First-principles data

When CaSF (C2/m) (fixed BaSF cell) is calculated with LDA, the softest optical mode frequency at q = 0 (negative if unstable) is -60.29 cm^-1.